We ran PET-MAD (a learned potential) on O2 interacting with the -4.8%-strained Re(0001) slab carrying 3/4 ML of chemisorbed oxygen and found that its ΔE‡(O2 dissociation) is 0.00 eV and its dissociative adsorption energy of O2 is -6.97 eV.
We ran PET-MAD (a learned potential) on a Σ11(332) grain boundary in Cu with C in hole 2 and S for its tight atom and found that its segregation energy per point defect is 0.484 eV, its γGB is 1.29 J/m^2 and its excess volume per unit grain boundary area is 0.982 Å.
We ran PET-MAD (a learned potential) on a Σ11(113) GB in Ir with two H interstitials (sites 1 and 2), substitutional F at the open site and substitutional B at the compressed site in a 2× supercell and found that its segregation energy per point defect is -0.596 eV, its γGB is -1.10 J/m^2 and its excess volume per unit grain boundary area is 1.40 Å.
When P replacing Si in atomic layer 3 of the interface between amorphous Ti0.50(Si,Ge)0.50 and Si0.5Ge0.5 (site 1, coordinated to 1 Ge and 3 Si, wide sample 10) is calculated with r²SCAN (VASP, relaxed), the bulk-to-site segregation energy is -0.716 eV, the electron injection barrier shift is -0.306 eV and the volume increase due to the dopant is -0.814 Å^3.